Simulation summary

HSE06 predicts that a Hf atom (bonded to 6 O at 2.08 to 2.19 Å; 2.2 Å from the defect's centre; 3.5 Å into the orthorhombic Hf0.5Zr0.5O2 from the interface) at an O vacancy (charge +1; spin moment 1 μB; 4.5 Å into the orthorhombic Hf0.5Zr0.5O2 from the interface) in a stack of orthorhombic Hf0.5Zr0.5O2(100) on amorphous SiO2 (remark: one small model of the interface; the alloy is an ordered stand-in) has a net charge on Hf from ground-state IAO population analysis of 1.42 e.

HSE06 on HSE06+D3(BJ) geometries gives a Hf atom (bonded to 6 O at 2.07 to 2.21 Å; 2.1 Å from the defect's centre; 5.3 Å into the amorphous HfO2 from the interface) at an O vacancy (charge 0; 5.1 Å into the amorphous HfO2 from the interface) in a stack of a-HfO2-coated MoS2 monolayer (remark: one small model of the interface) a net charge on Hf from ground-state IAO population analysis of 1.24 e.

HSE06 gives a Hf atom (bonded to 8 O at 2.09 to 2.75 Å; 1.8 Å from the defect's centre; 1.2 Å into the amorphous HfO2 from the interface) at an O vacancy (charge +2; 1.9 Å into the amorphous HfO2 from the interface) in a stack of HfO2 on InGaZnO4 (both amorphous) (remark: one small model of the interface; includes a wider rearrangement of the stack; atoms move off their sites; the defect has rebonded away from its first site) a net charge on Hf from ground-state IAO population analysis of 1.58 e.

HSE06 gives a Hf atom (bonded to 7 O at 2.02 to 2.55 Å; 1.9 Å into the amorphous HfO2 from the SiO2/HfO2 interface nearest the channel's upper face) in a stack of HfO2/nitrided SiO2 on Si(001) (remark: one small model of the interface) a net charge on Hf from ground-state IAO population analysis of 1.61 e.

HSE06 gives a Hf atom (bonded to 5 O at 1.97 to 2.11 Å; 6.0 Å from the defect's centre; 0.8 Å into the amorphous HfO2 from the interface) at interstitial H (charge +1; 1.9 Å into the amorphous Al2O3 from the interface) in a stack of HfO2 on Al2O3 (both amorphous) (remark: one small model of the interface) a net charge on Hf from ground-state IAO population analysis of 1.63 e.

HSE06 predicts that a Hf atom (bonded to 5 O at 1.94 to 2.35 Å; 1.9 Å from the defect's centre; 1.3 Å into the monoclinic HfO2 from the interface) at an O vacancy (charge -1; spin moment 1 μB; 2.5 Å into the monoclinic HfO2 from the interface) in a stack of monoclinic HfO2(001)/amorphous SiO2 stack (remark: one small model of the interface) has a net charge on Hf from ground-state IAO population analysis of 1.14 e.